Q: What does LDA give for CoPd₂K₂S₄(110) [No. 69] (7.9 Å thick film)?
A: The magnetic moment is 0.26 μB per atom.

Q: What does SOGGA give for a sheet of CrMn3Te8 [R-3m] (2 layers)?
A: The magnetic moment is 0.95 μB per atom.

Task: estimate the r²SCAN result for K2NiF4-type K2CoF4 [I4/mmm].
Answer: magnetic moment 0.43 μB per atom

Task: estimate the HSE06 result for VCuK₂Se₄(100) [No. 70] (4.2 Å thick film).
Answer: magnetic moment 0.25 μB per atom

Task: estimate the PBEsol+U+SOC result for Au₂SmSi₂(100) [No. 139] (4.3 Å thick film).
Answer: magnetic moment 1.23 μB per atom

Task: estimate the PBEsol result for Zn₂Au₄Ce(100) [No. 139] (10.4 Å thick film).
Answer: magnetic moment 0.13 μB per atom

Task: estimate the HSE06 result for CuC₄N₆ [No. 136].
Answer: magnetic moment 0.09 μB per atom

Q: What does HSE06 give for BiNi₂SbO₈ [No. 44]?
A: The magnetic moment is 0.17 μB per atom.

Task: estimate the PBEsol result for Al₂Ir₃Mn(10-10) [No. 164] (11.0 Å thick film).
Answer: magnetic moment 0.62 μB per atom

Q: What does HSE06 give for CrCu₂Na₂Te₄(010) [No. 12] (4.0 Å thick film)?
A: The magnetic moment is 0.22 μB per atom.

Task: estimate the LDA+SOC result for FeMn₂Ge [No. 216] (remark: doubtful).
Answer: magnetic moment 0.51 μB per atom

Task: estimate the LDA result for Ni₇Pt₃(110) [No. 25] (8.4 Å thick film).
Answer: magnetic moment 0.59 μB per atom

Task: estimate the PBEsol result for the (110) surface of Fe2Pt3Ni [P4/mmm] (3.8 Å film).
Answer: magnetic moment 1.40 μB per atom

Task: estimate the HSE06 result for a (100) film of VGdO₄ (around 7 Å in thickness).
Answer: magnetic moment 1.17 μB per atom

Q: What does PBEsol+SOC give for PuSb₂(110) [No. 64] (6.5 Å thick film)?
A: The magnetic moment is 1.53 μB per atom.

Task: estimate the PBEsol+SOC result for EuTl3 [Pm-3m].
Answer: magnetic moment 1.75 μB per atom

Q: What does HISS give for AlCu₆Co(11-20) [No. 166] (10.1 Å thick film)?
A: The magnetic moment is 0.23 μB per atom.

Q: What does r²SCAN give for Co₂RhIr(100) [No. 119] (5.4 Å thick film)?
A: The magnetic moment is 1.42 μB per atom.

Q: What does r2SCAN+rVV10 give for the (001) surface of TlFeBr3 [Pnma] (22.6 Å film)?
A: The magnetic moment is 0.80 μB per atom.

Q: What does PBEsol give for GaNi₈Pt₂(001) [No. 12] (10.9 Å thick film)?
A: The magnetic moment is 0.39 μB per atom.

Task: estimate the LDA result for Rb2Cu2Mn2Te3S [C2] (remark: not the ground state).
Answer: magnetic moment 1.00 μB per atom

Q: What does PBEsol give for MoNa₂Cl₄F₂ [No. 12]?
A: The magnetic moment is 0.22 μB per atom.

Task: estimate the r²SCAN result for the (010) surface of W3CrB4 [Imm2] (7.7 Å film) (remark: doubtful).
Answer: magnetic moment 0.13 μB per atom

Task: estimate the PBEsol result for Ru₂MnAs(110) [No. 225] (4.2 Å thick film).
Answer: magnetic moment 0.75 μB per atom

Task: estimate the HSE03 result for Sn2NiF6 [P-3].
Answer: magnetic moment 0.22 μB per atom

Q: What does N12 give for Fe₃Zr₂Si [No. 194]?
A: The magnetic moment is 0.64 μB per atom.

Q: What does PBE0 give for PrNaS₂ [No. 70]?
A: The magnetic moment is 0.50 μB per atom.

Q: What does LDA give for NiCo₄Ru₃Fe₂ [No. 6]?
A: The magnetic moment is 0.89 μB per atom.

Task: estimate the PBEsol result for ilmenite-type TiNiO₃(11-20) (10.0 Å thick film) (remark: not the ground state).
Answer: magnetic moment 0.40 μB per atom

Q: What does HSE06 give for RhRuCa₂O₆(110) [No. 12] (5.9 Å thick film)?
A: The magnetic moment is 0.30 μB per atom.

Task: estimate the PBEsol result for Fe₂C(010) [No. 57] (4.9 Å thick film).
Answer: magnetic moment 1.04 μB per atom

Task: estimate the PBEsol result for KCrSeTe [R3m].
Answer: magnetic moment 0.75 μB per atom